Calculated properties

- CH$_{3}$ adsorbed on the (211) face of rhodium with an existing adlayer of 1.7 EtCp/nm², A = 1.78 nm²: rev-vdW-DF2 d(C_ads–Rh_surf), shortest 2.10 Å, d(H_ads–Rh_surf), shortest 1.93 Å, length of the longest C-H bond within the adsorbed species 1.15 Å